## amorphous InGaZnO4 of low density (5.53 g/cm³), In atom (neighbours O at 2.06, 2.19, 2.27 and 2.30 Å; nearest metal In at 3.19 Å; 2.27 Å from the defect) with the most spin in its sphere at an O vacancy (charge +1; the missing O was bonded to 1 In, 1 Ga and 1 Zn; nearest metals In at 2.3 Å, Zn at 2.3 Å, Ga at 2.6 Å, Zn at 3.2 Å and Zn at 3.4 Å)
HSE06 on r²SCAN geometries results
remark: not checked against measurements; a learned potential made the glass; it may ionize in a larger cell; this method's Ga and In couplings were 30 to 70% too small in two measured radicals; the isotropic part lacks core polarization
isotropic part of the ¹¹⁵In hyperfine tensor: 5722 MHz
principal value of A(¹¹⁵In) with the smallest magnitude: 5636 MHz
principal ¹¹⁵In hyperfine coupling constant of intermediate magnitude: 5643 MHz
principal hyperfine parameter Aii of ¹¹⁵In (largest in magnitude): 5888 MHz

## amorphous mixed oxide of indium, gallium and zinc in the atomic proportions 5:1:3, In atom (neighbours O at 2.05, 2.16, 2.18, 2.29 and 2.38 Å; nearest metal Zn at 3.13 Å; 2.13 Å from the defect) at an O vacancy (charge +1; the missing O was bonded to 4 In; nearest metals In at 1.9 Å, In at 2.1 Å, In at 2.1 Å, In at 2.5 Å and Zn at 3.2 Å)
DFT-r2SCAN results
remark: not checked against measurements; a learned potential made the glass; the structure isn't a minimum in HSE06; it may ionize in a larger cell; this method's Ga and In couplings were 30 to 70% too small in two measured radicals; the isotropic part lacks core polarization; this form is never the stable one in HSE06
isotropic part of the ¹¹⁵In hyperfine tensor: 941 MHz
principal value of A(¹¹⁵In) with the smallest magnitude: 916 MHz
principal ¹¹⁵In hyperfine coupling constant of intermediate magnitude: 917 MHz
principal hyperfine parameter Aii of ¹¹⁵In (largest in magnitude): 989 MHz